First-principles data

Mg2Zr5O12 (P-1)
functional: BSE on r2SCAN
oxygen K-edge XANES linear dichroic signal: 2.10 Mb
BSE core-exciton binding energy of the first O K-edge peak: 0.9 eV

zircon-type LaVO4
functional: BSE on r2SCAN
oxygen K-edge XANES linear dichroic signal: 1.37 Mb
BSE core-exciton binding energy of the first O K-edge peak: 2.1 eV